Simulation summary

* monoclinic Ti3RhCo8 [P2/m]: r2SCAN (remark: doubtful: two programs disagree under PBEsol) net magnetic moment 0.7 μB per atom
* orthorhombic MgVO3(110) surface [Cmcm], 14.0 Å thin film: LDA net magnetic moment 0.2 μB per atom
* tetragonal ordered CoGa0.8Al0.2(101) surface [P4/mmm], 5.6 Å thin film: HSE06 net magnetic moment 0.7 μB per atom
* monoclinic FeIr5 [Cm]: OFR2 net magnetic moment 0.5 μB per atom